Calculated properties

1. TaNb2Au (P4/nmm): PBEsol G 52 GPa, modulus of elasticity 144 GPa
2. K2SnSe3 (Pnma): r2SCAN formation energy from the elements -1.02 eV atom⁻¹
3. NaSrAlH2F4 (P3): HSE06 calculated Eg^dir 5.13 eV, calculated Eg^SOC 5.13 eV
4. LiNiSn (P2_1/m), (3 1 -3) surface, without spin polarization: r2SCAN work function 4.00 eV
5. Ta14NbSn (Cmmm): r2SCAN average volume per atom 18.2 Å3/atom
6. RuPd7 (P6_3/mmc): r2SCAN average volume per atom 15.0 Å3/atom
7. NiGe2O6 (P4_2/mnm): HSE06 calculated Eg^dir 1.63 eV
8. KYCdTe3 (Cmcm), Ba on K's site: derived from HSE06, and from the study of a defect (r2SCAN, against HSE06's band edges, with one trapped carrier's self-interaction removed) ionized donor formation energy with the Fermi level at the conduction band minimum 1.24 eV
9. RhPd3Bi8 (R-3), (02-21) surface: r2SCAN+rVV10 work function 4.11 eV
10. θ-CuAl2 (I4/mcm): r2SCAN magnetization M 0.00 μB/atom
11. Ta3Ir (Pm-3n): PBEsol magnetization M 0.00 μB/atom
12. wulfenite (PbMoO4): r2SCAN density 6.78 g/cm^3, E_hull (compound itself excluded from the hull) -88 meV/atom, cohesive energy Ec 5.26 eV atom⁻¹ [measured: density 6950 kg/m³ (scheelite, 298 K)]
13. CsSc2ThAsTe3 (R3m): r2SCAN bulk modulus K 48 GPa
14. BaCd4Al12Se9S12 (Pmn21), neutral Cd vacancy, Cd-rich: r2SCAN+rVV10 E_form 0.55 eV
15. CuAlBr4 (P-42c): r2SCAN+rVV10 bulk modulus K 18 GPa
16. Ru3Zn2Si2 (I4/mmm): r2SCAN, harmonic min. optical phonon freq. at Γ (DFT-r2SCAN, neg. if imag.) -16 cm⁻¹, maximum Γ-point phonon frequency ω_max (r²SCAN, no non-analytic term correction) 402 cm⁻¹, lowest cell-doubling phonon frequency (r2SCAN, negative if imaginary) -146 cm⁻¹, largest imaginary phonon frequency (r2SCAN, given as negative, 0 if none) -146 cm⁻¹, highest r2SCAN phonon frequency 402 cm⁻¹